We ran HISS on a non-defective Al–O bond near the amorphous Al2O3/1L-WSe2 interface (1.8 Å into the amorphous Al2O3 from interface 1, total charge 0, reaction: among the atoms of Al-O + H2, a step that breaks Al-O and H-H and forms Al-H, Al-O and O-H) (remark: one path at one site in one model; a more direct path may be much lower; an end point may not be fully relaxed; not checked against measurements) and found that its energy of the transition state relative to the neutral site alone and H2 in the gas is 2.03 eV.